Task: estimate the r2SCAN+rVV10 result for Y-substituted polar orthorhombic HfO2 with Y on 6.25% of cation sites and 1.56% of the O sites vacant to compensate it ((001) thin film, in-plane biaxial strain -1%, one Hf30Y2O63 quasirandom supercell, homogeneous ferroelectric switching with the path passing through the tetragonal polymorph).
Answer: mean anion shift relative to the cation sublattice 0.547 angstrom and effective charge of an anion over its travel -1.98 e